DFT results

Calculations on a (110)-oriented surface of Y2ScRh3 in P4/mmm, No. 123 (9.3 Å film) with r2SCAN meta-GGA yield a density of states within about 0.2 eV of the Fermi level of 0.613 states/eV per atom.